Crystal & System & Method & Remark & Theoretical lattice-strain contribution to the doping-induced band gap change [eV] \\
\hline
GaSb:C (F-43m, [C] = 1.1×10²¹ cm⁻³, 6.25% of the Ga sublattice) & ordered neutral dopants, lattice constants fixed at pristine r2SCAN+rVV10 values & r2SCAN & not checked against measurements & 0.190 \\